DFT results

| crystal | case | theory | remark | E_f + E_m (lowest formation energy, long-range migration barrier), q = +1 [eV] |
|---|---|---|---|---|
| interstitial H in amorphous InGaZnO4 of low density (4.75 g/cm³) | 168-atom sample no. 2, Fermi level at the conduction band minimum, against ½H2 | hybrid DFT (HSE06) | a learned potential made the glass; the activation energy is too high, to judge by measurements | 0.73 |